Calculated properties

gaseous SnH3F, name: fluorotrihydridotin by G0W0@ωB97X-D3(BJ)//ωB97X-D3(BJ) (remark: not checked against measurements) => ionisation energy of occupied level 2, counted from the highest, degenerate levels grouped 14.3 eV, ionisation energy of occupied level 3, counted from the highest, degenerate levels grouped 18.0 eV, ionisation energy of occupied level 4, counted from the highest, degenerate levels grouped 34.9 eV
gaseous SnMe3(CF3), name: trimethyl(trifluoromethyl)tin by G0W0@ωB97X-D3(BJ)//ωB97X-D3(BJ) (remark: not checked against measurements) => ionisation energy of occupied level 2, counted from the highest, degenerate levels grouped 10.8 eV, ionisation energy of occupied level 3, counted from the highest, degenerate levels grouped 14.3 eV, ionisation energy of occupied level 4, counted from the highest, degenerate levels grouped 14.4 eV, ionisation energy of occupied level 5, counted from the highest, degenerate levels grouped 14.4 eV, ionisation energy of occupied level 6, counted from the highest, degenerate levels grouped 14.6 eV, ionisation energy of occupied level 7, counted from the highest, degenerate levels grouped 14.6 eV
gaseous Al(allyl), name: (allyl)aluminium by G0W0@ωB97X-D3(BJ)//ωB97X-D3(BJ) (remark: not checked against measurements) => ionisation energy of occupied level 2, counted from the highest, degenerate levels grouped 8.5 eV, ionisation energy of occupied level 3, counted from the highest, degenerate levels grouped 12.9 eV, ionisation energy of occupied level 4, counted from the highest, degenerate levels grouped 13.4 eV, ionisation energy of occupied level 5, counted from the highest, degenerate levels grouped 13.6 eV, ionisation energy of occupied level 6, counted from the highest, degenerate levels grouped 14.9 eV, ionisation energy of occupied level 7, counted from the highest, degenerate levels grouped 16.5 eV
gaseous GaH2(OSiMe3), name: dihydrido(trimethylsiloxo)gallium by G0W0@ωB97X-D3(BJ)//ωB97X-D3(BJ) (remark: not checked against measurements) => ionisation energy of occupied level 2, counted from the highest, degenerate levels grouped 11.3 eV, ionisation energy of occupied level 3, counted from the highest, degenerate levels grouped 12.1 eV, ionisation energy of occupied level 4, counted from the highest, degenerate levels grouped 12.6 eV, ionisation energy of occupied level 5, counted from the highest, degenerate levels grouped 13.5 eV, ionisation energy of occupied level 6, counted from the highest, degenerate levels grouped 13.9 eV, ionisation energy of occupied level 7, counted from the highest, degenerate levels grouped 14.4 eV
gaseous ZnCl2(NH3), name: amminedichlorozinc by G0W0@ωB97X-D3(BJ)//ωB97X-D3(BJ) (remark: not checked against measurements) => ionisation energy of occupied level 2, counted from the highest, degenerate levels grouped 10.9 eV, ionisation energy of occupied level 3, counted from the highest, degenerate levels grouped 11.3 eV, ionisation energy of occupied level 4, counted from the highest, degenerate levels grouped 11.9 eV, ionisation energy of occupied level 5, counted from the highest, degenerate levels grouped 12.2 eV, ionisation energy of occupied level 6, counted from the highest, degenerate levels grouped 14.7 eV, ionisation energy of occupied level 7, counted from the highest, degenerate levels grouped 17.5 eV
gaseous SnMe3Ph, name: trimethyl(phenyl)tin by G0W0@ωB97X-D3(BJ)//ωB97X-D3(BJ) (remark: not checked against measurements) => ionisation energy of occupied level 2, counted from the highest, degenerate levels grouped 9.8 eV, ionisation energy of occupied level 3, counted from the highest, degenerate levels grouped 10.2 eV, ionisation energy of occupied level 4, counted from the highest, degenerate levels grouped 12.0 eV, ionisation energy of occupied level 5, counted from the highest, degenerate levels grouped 12.5 eV, ionisation energy of occupied level 6, counted from the highest, degenerate levels grouped 13.1 eV, ionisation energy of occupied level 7, counted from the highest, degenerate levels grouped 13.8 eV
gaseous In(OH)(Me-amd)2, name: bis(N,N'-dimethylacetamidinato)(hydroxo)indium by G0W0@ωB97X-D3(BJ)//ωB97X-D3(BJ) (remark: not checked against measurements) => ionisation energy of occupied level 2, counted from the highest, degenerate levels grouped 9.6 eV, ionisation energy of occupied level 3, counted from the highest, degenerate levels grouped 9.8 eV, ionisation energy of occupied level 4, counted from the highest, degenerate levels grouped 10.1 eV, ionisation energy of occupied level 5, counted from the highest, degenerate levels grouped 11.0 eV, ionisation energy of occupied level 6, counted from the highest, degenerate levels grouped 11.5 eV, ionisation energy of occupied level 7, counted from the highest, degenerate levels grouped 11.9 eV
gaseous TeCl(NHMe), name: chloro(methylamido)tellurium by G0W0@ωB97X-D3(BJ)//ωB97X-D3(BJ) (remark: not checked against measurements) => ionisation energy of occupied level 2, counted from the highest, degenerate levels grouped 10.0 eV, ionisation energy of occupied level 3, counted from the highest, degenerate levels grouped 11.3 eV, ionisation energy of occupied level 4, counted from the highest, degenerate levels grouped 11.8 eV, ionisation energy of occupied level 5, counted from the highest, degenerate levels grouped 12.3 eV, ionisation energy of occupied level 6, counted from the highest, degenerate levels grouped 13.5 eV, ionisation energy of occupied level 7, counted from the highest, degenerate levels grouped 14.8 eV
gaseous SnCl4, name: tin tetrachloride by G0W0@ωB97X-D3(BJ)//ωB97X-D3(BJ) (remark: not checked against measurements) => ionisation energy of occupied level 2, counted from the highest, degenerate levels grouped 12.7 eV, ionisation energy of occupied level 3, counted from the highest, degenerate levels grouped 12.9 eV, ionisation energy of occupied level 4, counted from the highest, degenerate levels grouped 14.5 eV, ionisation energy of occupied level 5, counted from the highest, degenerate levels grouped 17.6 eV, ionisation energy of occupied level 6, counted from the highest, degenerate levels grouped 25.5 eV, ionisation energy of occupied level 7, counted from the highest, degenerate levels grouped 26.5 eV
gaseous MgClI, name: chloroiodomagnesium by G0W0@ωB97X-D3(BJ)//ωB97X-D3(BJ) (remark: not checked against measurements) => ionisation energy of occupied level 2, counted from the highest, degenerate levels grouped 11.3 eV, ionisation energy of occupied level 3, counted from the highest, degenerate levels grouped 11.8 eV, ionisation energy of occupied level 4, counted from the highest, degenerate levels grouped 13.0 eV, ionisation energy of occupied level 5, counted from the highest, degenerate levels grouped 20.9 eV, ionisation energy of occupied level 6, counted from the highest, degenerate levels grouped 24.3 eV
gaseous MgPh2, name: diphenylmagnesium by G0W0@ωB97X-D3(BJ)//ωB97X-D3(BJ) (remark: not checked against measurements) => ionisation energy of occupied level 2, counted from the highest, degenerate levels grouped 8.9 eV, ionisation energy of occupied level 3, counted from the highest, degenerate levels grouped 10.0 eV, ionisation energy of occupied level 4, counted from the highest, degenerate levels grouped 11.8 eV, ionisation energy of occupied level 5, counted from the highest, degenerate levels grouped 12.2 eV, ionisation energy of occupied level 6, counted from the highest, degenerate levels grouped 13.2 eV, ionisation energy of occupied level 7, counted from the highest, degenerate levels grouped 14.1 eV
gaseous AlCl2(SH), name: dichloro(sulfanyl)aluminium by G0W0@ωB97X-D3(BJ)//ωB97X-D3(BJ) (remark: not checked against measurements) => ionisation energy of occupied level 2, counted from the highest, degenerate levels grouped 11.9 eV, ionisation energy of occupied level 3, counted from the highest, degenerate levels grouped 12.3 eV, ionisation energy of occupied level 4, counted from the highest, degenerate levels grouped 13.0 eV, ionisation energy of occupied level 5, counted from the highest, degenerate levels grouped 13.7 eV, ionisation energy of occupied level 6, counted from the highest, degenerate levels grouped 14.7 eV, ionisation energy of occupied level 7, counted from the highest, degenerate levels grouped 15.7 eV
gaseous AlClBr2, name: dibromochloroaluminium by G0W0@ωB97X-D3(BJ)//ωB97X-D3(BJ) (remark: not checked against measurements) => ionisation energy of occupied level 2, counted from the highest, degenerate levels grouped 11.5 eV, ionisation energy of occupied level 3, counted from the highest, degenerate levels grouped 11.8 eV, ionisation energy of occupied level 4, counted from the highest, degenerate levels grouped 12.3 eV, ionisation energy of occupied level 5, counted from the highest, degenerate levels grouped 12.9 eV, ionisation energy of occupied level 6, counted from the highest, degenerate levels grouped 13.4 eV, ionisation energy of occupied level 7, counted from the highest, degenerate levels grouped 13.6 eV
gaseous SnCl2I2, name: dichlorodiiodotin by G0W0@ωB97X-D3(BJ)//ωB97X-D3(BJ) (remark: not checked against measurements) => ionisation energy of occupied level 2, counted from the highest, degenerate levels grouped 10.7 eV, ionisation energy of occupied level 3, counted from the highest, degenerate levels grouped 11.4 eV, ionisation energy of occupied level 4, counted from the highest, degenerate levels grouped 12.1 eV, ionisation energy of occupied level 5, counted from the highest, degenerate levels grouped 12.1 eV, ionisation energy of occupied level 6, counted from the highest, degenerate levels grouped 13.2 eV, ionisation energy of occupied level 7, counted from the highest, degenerate levels grouped 13.7 eV
gaseous SnF3Cl, name: chlorotrifluorotin by G0W0@ωB97X-D3(BJ)//ωB97X-D3(BJ) (remark: not checked against measurements) => ionisation energy of occupied level 2, counted from the highest, degenerate levels grouped 14.8 eV, ionisation energy of occupied level 3, counted from the highest, degenerate levels grouped 15.6 eV, ionisation energy of occupied level 4, counted from the highest, degenerate levels grouped 16.5 eV, ionisation energy of occupied level 5, counted from the highest, degenerate levels grouped 16.8 eV, ionisation energy of occupied level 6, counted from the highest, degenerate levels grouped 19.2 eV, ionisation energy of occupied level 7, counted from the highest, degenerate levels grouped 26.7 eV
gaseous AlH2(NiPr2), name: (diisopropylamido)dihydridoaluminium by G0W0@ωB97X-D3(BJ)//ωB97X-D3(BJ) (remark: not checked against measurements) => ionisation energy of occupied level 2, counted from the highest, degenerate levels grouped 10.8 eV, ionisation energy of occupied level 3, counted from the highest, degenerate levels grouped 11.2 eV, ionisation energy of occupied level 4, counted from the highest, degenerate levels grouped 11.8 eV, ionisation energy of occupied level 5, counted from the highest, degenerate levels grouped 12.1 eV, ionisation energy of occupied level 6, counted from the highest, degenerate levels grouped 12.7 eV, ionisation energy of occupied level 7, counted from the highest, degenerate levels grouped 13.7 eV
gaseous TeEtF, name: ethylfluorotellurium by G0W0@ωB97X-D3(BJ)//ωB97X-D3(BJ) (remark: not checked against measurements) => ionisation energy of occupied level 2, counted from the highest, degenerate levels grouped 10.9 eV, ionisation energy of occupied level 3, counted from the highest, degenerate levels grouped 13.2 eV, ionisation energy of occupied level 4, counted from the highest, degenerate levels grouped 13.7 eV, ionisation energy of occupied level 5, counted from the highest, degenerate levels grouped 14.4 eV, ionisation energy of occupied level 6, counted from the highest, degenerate levels grouped 14.5 eV, ionisation energy of occupied level 7, counted from the highest, degenerate levels grouped 15.4 eV
gaseous TeHBr, name: bromohydridotellurium by G0W0@ωB97X-D3(BJ)//ωB97X-D3(BJ) (remark: not checked against measurements) => ionisation energy of occupied level 2, counted from the highest, degenerate levels grouped 10.8 eV, ionisation energy of occupied level 3, counted from the highest, degenerate levels grouped 11.5 eV, ionisation energy of occupied level 4, counted from the highest, degenerate levels grouped 12.2 eV, ionisation energy of occupied level 5, counted from the highest, degenerate levels grouped 13.5 eV, ionisation energy of occupied level 6, counted from the highest, degenerate levels grouped 20.1 eV, ionisation energy of occupied level 7, counted from the highest, degenerate levels grouped 24.5 eV
gaseous PbO2, name: lead dioxide by G0W0@ωB97X-D3(BJ)//ωB97X-D3(BJ) (remark: not checked against measurements) => ionisation energy of occupied level 2, counted from the highest, degenerate levels grouped 11.8 eV, ionisation energy of occupied level 3, counted from the highest, degenerate levels grouped 12.1 eV, ionisation energy of occupied level 4, counted from the highest, degenerate levels grouped 16.2 eV, ionisation energy of occupied level 5, counted from the highest, degenerate levels grouped 27.8 eV, ionisation energy of occupied level 6, counted from the highest, degenerate levels grouped 27.8 eV
gaseous Sn(OMe)2, name: dimethoxotin by G0W0@ωB97X-D3(BJ)//ωB97X-D3(BJ) (remark: not checked against measurements) => ionisation energy of occupied level 2, counted from the highest, degenerate levels grouped 9.9 eV, ionisation energy of occupied level 3, counted from the highest, degenerate levels grouped 10.4 eV, ionisation energy of occupied level 4, counted from the highest, degenerate levels grouped 10.6 eV, ionisation energy of occupied level 5, counted from the highest, degenerate levels grouped 12.1 eV, ionisation energy of occupied level 6, counted from the highest, degenerate levels grouped 14.3 eV, ionisation energy of occupied level 7, counted from the highest, degenerate levels grouped 14.7 eV
gaseous CdO, name: cadmium monoxide by G0W0@ωB97X-D3(BJ)//ωB97X-D3(BJ) (remark: not checked against measurements; spin-contaminated) => ionisation energy of occupied level 2, counted from the highest, degenerate levels grouped 10.1 eV, ionisation energy of occupied level 3, counted from the highest, degenerate levels grouped 10.8 eV, ionisation energy of occupied level 4, counted from the highest, degenerate levels grouped 11.2 eV, ionisation energy of occupied level 5, counted from the highest, degenerate levels grouped 11.5 eV, ionisation energy of occupied level 6, counted from the highest, degenerate levels grouped 12.7 eV, ionisation energy of occupied level 7, counted from the highest, degenerate levels grouped 18.5 eV
gaseous AlCl2(NC4H8), name: dichloro(pyrrolidino)aluminium by G0W0@ωB97X-D3(BJ)//ωB97X-D3(BJ) (remark: not checked against measurements) => ionisation energy of occupied level 2, counted from the highest, degenerate levels grouped 11.8 eV, ionisation energy of occupied level 3, counted from the highest, degenerate levels grouped 12.0 eV, ionisation energy of occupied level 4, counted from the highest, degenerate levels grouped 12.1 eV, ionisation energy of occupied level 5, counted from the highest, degenerate levels grouped 12.1 eV, ionisation energy of occupied level 6, counted from the highest, degenerate levels grouped 12.3 eV, ionisation energy of occupied level 7, counted from the highest, degenerate levels grouped 12.5 eV
gaseous SnF4(CO), name: carbonyltetrafluorotin by G0W0@ωB97X-D3(BJ)//ωB97X-D3(BJ) (remark: not checked against measurements) => ionisation energy of occupied level 2, counted from the highest, degenerate levels grouped 15.2 eV, ionisation energy of occupied level 3, counted from the highest, degenerate levels grouped 15.6 eV, ionisation energy of occupied level 4, counted from the highest, degenerate levels grouped 15.6 eV, ionisation energy of occupied level 5, counted from the highest, degenerate levels grouped 16.9 eV, ionisation energy of occupied level 6, counted from the highest, degenerate levels grouped 17.4 eV, ionisation energy of occupied level 7, counted from the highest, degenerate levels grouped 18.3 eV
gaseous InHBr2, name: dibromohydridoindium by G0W0@ωB97X-D3(BJ)//ωB97X-D3(BJ) (remark: not checked against measurements) => ionisation energy of occupied level 2, counted from the highest, degenerate levels grouped 11.2 eV, ionisation energy of occupied level 3, counted from the highest, degenerate levels grouped 11.8 eV, ionisation energy of occupied level 4, counted from the highest, degenerate levels grouped 12.2 eV, ionisation energy of occupied level 5, counted from the highest, degenerate levels grouped 15.0 eV, ionisation energy of occupied level 6, counted from the highest, degenerate levels grouped 23.7 eV, ionisation energy of occupied level 7, counted from the highest, degenerate levels grouped 25.9 eV